a-InGaZnO₄, Ga atom (bonded to 5 O; 3.91 Å from the defect) at an O vacancy (charge 0; the missing O was bonded to 2 In, 1 Ga and 1 Zn; nearest metals In at 2.0 Å, In at 2.1 Å, Ga at 2.4 Å, Zn at 2.4 Å and In at 3.2 Å) | r2SCAN (remark: not checked against measurements; a learned potential made the glass; with the core hole its sign may differ) | initial-state chemical shift of the Ga 1s binding energy from its mean in the defect-free film: -0.16 eV | initial-state Ga 1s core-level binding energy shift relative to the same atom in the defect-free structure: -0.11 eV